{"formula": "diamond (carbon)", "case": "substitutional vanadium", "xc": "DFT-r2SCAN", "Q_Bader(V), q = +1 [e]": 1.50, "Q_Bader(V), q = 0 [e]": 1.43, "Q_Bader(V), q = -1 [e]": 1.25}
{"formula": "ZnInGaO4", "sg": "R3m", "case": "vanadium (V, which isn't a vacancy) on Zn's site", "xc": "DFT-r2SCAN", "Q_Bader(V), q = +3 [e]": 2.30, "Q_Bader(V), q = +2 [e]": 2.14, "Q_Bader(V), q = +1 [e]": 1.89}
{"formula": "4H-silicon carbide", "sg": "P6_3mc, no. 186", "case": "vanadium replacing silicon, 2a site, CN = 4 (C), d_avg = 1.88 Å", "xc": "DFT-r2SCAN", "Q_Bader(V), q = +1 [e]": 1.72, "Q_Bader(V), q = 0 [e]": 1.63, "Q_Bader(V), q = -1 [e]": 1.49}
{"formula": "wurtzite beryllium oxide", "case": "vanadium replacing beryllium", "xc": "DFT-r2SCAN", "remark": "may be far off, from a poor partition", "Q_Bader(V), q = +3 [e]": 2.30, "Q_Bader(V), q = +2 [e]": 2.12, "Q_Bader(V), q = +1 [e]": 1.85, "Q_Bader(V), q = 0 [e]": 1.45, "Q_Bader(V), q = -1 [e]": 0.97, "Q_Bader(V), q = -2 [e]": 0.47}
{"formula": "zinc-blende aluminum arsenide", "case": "vanadium replacing aluminum", "xc": "DFT-r2SCAN", "Q_Bader(V), q = +1 [e]": 1.29, "Q_Bader(V), q = 0 [e]": 1.25, "Q_Bader(V), q = -1 [e]": 1.11}